Calculated properties

Formula, Space group, Theory, Remark, Formation enthalpy [eV per atom]
Hf2 K1 La1 O6, Pmm2, DFT-LDA, doubtful: it includes the strain energy of another functional's geometry, -3.60
Cu1 Mg1 Sn1, F-43m, PET-OMat-S (machine-learned potential), -, -0.19
Bi1 Nb1 O6 Pb2, Amm2, r2SCAN+rVV10, -, -1.82
Al4 Ir3, C2/m, DFT (PBEsol), -, -0.45